DFT results

Within N12, platinum palladium phosphide (PtPd<sub>3</sub>P) (C2/m) is found to have a calculated VBM–CBM gap of 0.0 eV.
A (11-20) slab of BaCdOS (roughly 8 angstroms thick, using the ordered phase's crystallographic axes) was studied in HSE, where its calculated VBM–CBM gap equals 3.2 eV.
Within r²SCAN, CaTa2NbO8 (Cm) is found to have a calculated VBM–CBM gap of 0.0 eV.
Within LDA, the (1 0 1) surface of ScNi<sub>2</sub>Cu<sub>4</sub> intermetallic (I4/mmm) (11.2 Å slab) is found to have a calculated VBM–CBM gap of 0.0 eV.